Simulation summary

| compound | space group | theory | result |
|---|---|---|---|
| Ba2AuGe3 | P-6m2, no. 187 | DFT-r2SCAN | plasma frequency 3.92 eV; rms Fermi velocity 4.50 ×10⁵ m/s; resistivity times mean free path 17.6 ×10⁻¹⁶ Ω m²; lowest plasma frequency 1.31 eV; highest plasma frequency 4.71 eV; resistivity times mean free path along best axis 12.9 ×10⁻¹⁶ Ω m² |
| LaAu2Al2 | I4/mmm, no. 139 | DFT-r2SCAN | absorption of a small sphere in water (400 to 700 nm) 20 μm²/μm³; absorption of a small sphere in water (700 to 1350 nm) 6.2 μm²/μm³ |